With ωB97X-D3(BJ), we obtain for gaseous La(NH2)2 (name: diamidolanthanum) a zero-point energy of 1.294 eV, a lowest harmonic vibrational wavenumber of 106 cm^-1 and a highest harmonic vibrational frequency of 3594 cm^-1.
With transition-state theory on RPBE with r2SCAN+rVV10's prefactor, we obtain for a molybdenum adatom on niobium (110) (remark: the same calculation in r2SCAN+rVV10 missed its lab check on barriers) a single-path hopping rate in the most favorable direction at 25 °C of 320000 s⁻¹, a single-path hopping rate in the most favorable direction at 100 °C of 7.3e+06 s⁻¹, a single-path hopping rate in the most favorable direction at 250 °C of 2.6e+08 s⁻¹ and a single-path hopping rate in the most favorable direction at 400 °C of 1.9e+09 s⁻¹.